Simulation summary

C18H12F4 [P-1], -1% uniaxial strain along [010]
functional: Hartree-Fock
computed band gap: 7.6 eV

SnSeTe, two-dimensional structure, +3% biaxial strain in its plane
functional: r2SCAN+rVV10
mean distance to the nearest neighbour: 2.843 Å
height between the outermost atoms: 9.762 Å
shortest distance from Se to its first shell of neighbours: 2.797 Å
longest distance from Se to its first shell of neighbours: 2.797 Å

Al2CuLiSe2S2 [C2]
functional: r2SCAN
computed smallest direct gap: 2.511 eV

In5N2PAs2 [Imm2]
functional: SCAN+rVV10
remark: doubtful: it includes the strain energy of another functional's geometry
energy of formation: -0.1 eV per atom

Ga3In2P2Sb3 [R3m]
functional: r2SCAN
energy of formation: -0.2 eV per atom

CoTeCl [C2/m]
functional: rVV10
remark: doubtful
hole mass (harmonic mean over directions): 1.917 m_e

Mg2SnSe4 [I-42m]
functional: WC
energy of formation: -0.8 eV per atom

Pt2Ag3NiIr [Cm]
functional: r2SCAN
density: 14.85 g/cm³
mean distance to the nearest neighbour: 2.681 Å
lattice constant a: 9.238 Å
lattice constant b: 2.757 Å
lattice constant c: 8.496 Å
β of the conventional cell: 94.45 °

cubic Laves phase Pt2Pu
functional: r2SCAN
spin polarisation near the Fermi level: 69.98 %
largest spin moment on one atom: 5.146 μB

C10H8Br2F2N2Pd [P-1], at 1 GPa
functional: rVV10
volume: 11 Å³ per atom

Co6FePd [Cmmm]
functional: PBEsol
remark: without LO-TO splitting
top optical phonon: 287 cm⁻¹

Rh3Mn2Sb [P-3m1], -3% biaxial strain in the (0001) plane
functional: mBEEF
density of states within about 0.2 eV of the Fermi level: 0.329 states/eV per atom
spin polarisation near the Fermi level: 31.02 %
largest spin moment on one atom: 3.982 μB